First-principles data

Within GGA-PBE, monoclinic AuAg₃Sn₄ [C2/m] (on the lattice of AuCu3Sn4) is found to have an electronic density of states near the Fermi level (within about 0.2 eV) of 0.312 states/eV per atom.

rhombohedral Hg₂SbBr [R3m] (on the lattice of Hg2AsBr) was studied in PBE+D3(BJ), where its electronic density of states near the Fermi level (within about 0.2 eV) equals 0.172 states/eV per atom and its ⟨vF⟩ equals 5.343 10⁵ m/s.

Within GGA-PBE, rhombohedral La₂RuAlO₆ [R3̄] (-0.5% uniaxial strain along [0001]) is found to have an electronic density of states near the Fermi level (within about 0.2 eV) of 0.470 states/eV per atom, a spin polarization ratio near the Fermi energy of -92.93 %, a highest spin magnetic moment among all atomic sites of 0.738 μ_B, an energy difference ΔE with respect to the unstrained lattice of 0.194 meV/atom and a longitudinal stress in uniaxial tension (+) or compression (−) of -0.860 GPa.

Within GGA-PBEsol, CNb2 [P-3m1] is found to have an electronic density of states near the Fermi level (within about 0.2 eV) of 0.480 states/eV per atom, a ⟨vF⟩ of 3.091 10⁵ m/s, an isotropic shear modulus μ (Hill approximation) of 57.57 GPa, a Young's modulus E in the Hill approximation of 159.6 GPa, an elastic constant C11 of 429.2 GPa and an elastic constant C12 of 153.0 GPa.

Within GGA-PBE, Pd2Co2SeSTe2 [P3m1] is found to have an electronic density of states near the Fermi level (within about 0.2 eV) of 0.789 states/eV per atom.

Within rev-vdW-DF2, alpha-WSi₂ (-3% uniaxial strain along [100], other dimensions held) is found to have an electronic density of states near the Fermi level (within about 0.2 eV) of 0.113 states/eV per atom, an energy difference ΔE with respect to the unstrained lattice of 17.14 meV/atom and a longitudinal stress in uniaxial tension (+) or compression (−) of -13.75 GPa.

Within r2SCAN meta-GGA, Sr2RuO2S2 [Imm2] is found to have an electronic density of states near the Fermi level (within about 0.2 eV) of 0.421 states/eV per atom.

Within DFT-LDA, monoclinic Bi₇As₃ [Cm] (-3% biaxial strain in the (010) plane, other dimensions held) (remark: doubtful) is found to have an electronic density of states near the Fermi level (within about 0.2 eV) of 0.152 states/eV per atom.

Within GGA-PBEsol, monoclinic InHgH₂O₂ [C2] is found to have an electronic density of states near the Fermi level (within about 0.2 eV) of 0.166 states/eV per atom.

Within DFT-LDA, orthorhombic TiTaC₂ [Pmmn] (+2.4% uniaxial strain along [100]) is found to have an electronic density of states near the Fermi level (within about 0.2 eV) of 0.307 states/eV per atom.

NiMn [P4/mmm] (on the lattice of NiPt) was studied in DFT-LDA, where its electronic density of states near the Fermi level (within about 0.2 eV) equals 1.277 states/eV per atom, its ⟨vF⟩ equals 2.742 10⁵ m/s, its spin polarization ratio near the Fermi energy equals 7.73 % and its highest spin magnetic moment among all atomic sites equals 3.168 μ_B.

Within GGA-PBEsol, orthorhombic NiSi [Pmmn] (+1.5% biaxial strain in the (001) plane) is found to have an electronic density of states near the Fermi level (within about 0.2 eV) of 0.297 states/eV per atom and a ⟨vF⟩ of 5.661 10⁵ m/s.